Within HISS+SOC, YbPb3 in Pm-3m (remark: doubtful) is found to have a mean Fermi velocity of 5.400 10⁵ m/s.
Within r²SCAN, an isolated sheet of In3GaSe3S is found to have an electron affinity of 4.29 eV.
A Sb substitutional on Se in MgCd6SeTe6 in R3m (1 in 4) was studied in DD-RSH-CAM, where its calculated widest gap near the Fermi level equals 0.879 eV, its calculated gap between filled and empty levels equals 0.561 eV, its net spin moment of the cell equals 1 μB and its largest spin moment on one atom equals 0.314 μB.
Within r²SCAN, C40 TaSi2 in P6422 is found to have a density of states within about 0.4 eV of the Fermi level of 0.277 states/eV per atom.